We ran r²SCAN on the Pd-Al compound Pd7Al (space group Fm-3m) and found that its volumetric mass density is 10.89 g/cm^3, its mean NN distance is 2.750 Å, its unit-cell parameter a is 7.779 Å and its mean bond length between the Pd site and its 12 nearest neighbours is 2.750 Å.

When tantalum tungsten nitride (Ta5WN6) (space group P-6) is calculated with r²SCAN, the volumetric mass density is 14.40 g/cm^3, the mean NN distance is 2.075 Å, the unit-cell parameter a is 5.191 Å, the cell parameter along the c axis is 5.797 Å and the mean bond length between the W site and its 6 nearest neighbours is 2.146 Å.